HSE06 ΔSCF on r2SCAN+rVV10 geometries run on fluorinated β-Ga2O3(010) bearing 2.9 terminal and 8.7 bridging F per square nanometre, surface Ga atom (bonded to 5 O and F; 2.9 Å below the adsorbate-free surface's top heavy atom) beside reacted SiMe3Cl (split into C3H9Si (on F) and Cl (on Ga)), adsorbed at an areal density of 0.73/nm² (remark: its lab check passed, but had no case like this; the surface is metastable, as it has a lower form; other products may be lower) finished: Ga 2p3/2 BE shift from the substrate signal = 0.02 eV
PBEsol ΔSCF on r2SCAN+rVV10 geometries run on GaN(10-10) (clean surface), surface Ga atom (bonded to 3 N, and to N of the adsorbate; level with the adsorbate-free surface's top heavy atom; one of 2 alike) beside the adsorbed product of the step N2H4 → NHNH2* + H* (N2H4 dissociates at a bond to H), adsorbed at an areal density of 1.01/nm² (remark: its lab check passed, but had no case like this; the product may have lower forms) finished: Ga 2p3/2 BE shift from the substrate signal = 0.22 eV